First-principles data

B4-type GaN with 41.7% of its cation sites occupied by Sc, columnar dopant ordering along the c axis, mechanically free, Ga28Sc20N48 cell, lowest of the unconstrained pathways found for reversing the polarization of 48 formula units by HSE06 on r2SCAN+rVV10 geometries -> calculated band gap (at the transition state) 3.43 eV
tetragonal (P42/nmc) Hf0.5Zr0.5O2 with Ni on 9.38% of the cation sites and compensating vacancies on 4.69% of the O sites, stress-free, one quasi-random Zr15Hf14Ni3O61 cell by HSE06 hybrid DFT (remark: not checked against measurements; the tetragonal cell is distorted, and is tetragonal only on average) -> mean optical permittivity 4.50
hydroxylated monoclinic ZrO2 (-111) surface with a bridging OH density of 4.5 nm⁻², reaction HfCp(OMe)3 → Hf(C5H5)(OMe)2* + OMe* (with one of the surface's OH pulled off it and onto the Hf; HfCp(OMe)3 = (cyclopentadienyl)trimethoxohafnium), 1.33 nm² periodic slab model by r2SCAN+rVV10 (remark: not checked against measurements; the product is barely a minimum) -> reaction energy (from the separated reactants to the adsorbed products) -2.39 eV
Pca2₁ Hf0.5Zr0.5O2 with 18.8% Ga on cation sites, compensated by vacancies on 4.69% of O sites, 0 GPa, Hf13Zr13Ga6O61 quasirandom supercell, single configuration by r2SCAN meta-GGA (remark: not checked against measurements) -> mean optical permittivity 4.66